Zn2Mg2Sr (100) [I4/mmm, tetragonal], 8.8 Å thick film; r²SCAN+rVV10; WF: 3.38 eV
GaAl3P3As [P3m1], (11-20) surface, 5.8 Å film; HISS; ionisation energy: 6.39 eV
La2AgCu [Pmc21], (110) surface, 11.0 Å film; r²SCAN; E_surf: 1.07 J/m^2
Sn4S6SeTe [R3m, rhombohedral], neutral Te self-interstitial (Te_i), 24-site supercell, all Δμ = 0 relative to the elemental phases; PET-MAD-S 1.6 (machine-learned potential); defect formation enthalpy ΔH_f: 1.69 eV